Simulation summary

Calculations on HfSnSi4O12 (C2/c) with r²SCAN yield a bulk elastic modulus of 94 GPa. Calculations on Na2CdS2 (P3m1) with r2SCAN+rVV10 yield a bulk elastic modulus of 37 GPa. Calculations on FeGe3Y3 (C2/m) with r²SCAN yield a bulk elastic modulus of 85 GPa. Calculations on As2Ni4Pr (P4_2/mnm) with r²SCAN yield a bulk elastic modulus of 150 GPa. Calculations on Ga3SiSr2 (P-6m2) with r²SCAN yield a bulk elastic modulus of 52 GPa. Calculations on B3 CaSe with r2SCAN+rVV10 yield a bulk elastic modulus of 36 GPa. Experiment gives CaSe (Fm-3m) a bulk modulus of 51 GPa. With r²SCAN, we obtain for C3Hf4O (R-3m) a bulk elastic modulus of 228 GPa. Calculations on Nb2NiSi2 (Immm) with r²SCAN yield a bulk elastic modulus of 216 GPa. Calculations on Ga3Pr3Pt8 (C2/m) with r²SCAN yield a bulk elastic modulus of 130 GPa. With r²SCAN, we obtain for DyFeMn (Imma) a bulk elastic modulus of 60 GPa. With r²SCAN, we obtain for orthorhombic IrV a bulk elastic modulus of 278 GPa. With r²SCAN, we obtain for Er3Ni6Sn5 (Immm) a bulk elastic modulus of 115 GPa. Calculations on In2SbSe (P4/mmm) with r²SCAN yield a bulk elastic modulus of 58 GPa. Calculations on Hg2MgSe3 (Imm2) with r2SCAN+rVV10 yield a bulk elastic modulus of 52 GPa. With r2SCAN+rVV10, we obtain for C2Nb3 (Fddd) a bulk elastic modulus of 241 GPa. With r²SCAN, we obtain for ordered Ba0.5Ca0.5TiO3 (Amm2) a bulk elastic modulus of 101 GPa. With r2SCAN+U, we obtain for Ba2GdMoO6 (C2/m) a bulk elastic modulus of 140 GPa. Calculations on In4LiZr3 (I4/mmm) with r2SCAN+rVV10 yield a bulk elastic modulus of 90 GPa. Calculations on AgCaSn (Pnma) with r²SCAN yield a bulk elastic modulus of 56 GPa. Calculations on ordered Hf0.5Zr0.5W2 (F-43m) with r²SCAN yield a bulk elastic modulus of 227 GPa. With r²SCAN, we obtain for Er4Ge4Na (Pnma) a bulk elastic modulus of 76 GPa. With r2SCAN+rVV10, we obtain for In4NiRhTm3 (P-6) a bulk elastic modulus of 93 GPa. Calculations on zavaritskite (BiFO) with r2SCAN+rVV10 yield a bulk elastic modulus of 108 GPa. Calculations on Mg2SeS (R3m) with r²SCAN yield a bulk elastic modulus of 54 GPa.